1. Mn at the Σ19 (116)[1-10] symmetric tilt grain boundary in bcc Mo, substituting on the most open Mo site, one solute atom per 0.61 nm²: DFT-r2SCAN (remark: this method missed its lab check) ΔE_seg (bulk Mo substitutional reference, negative = exothermic segregation) -0.33 eV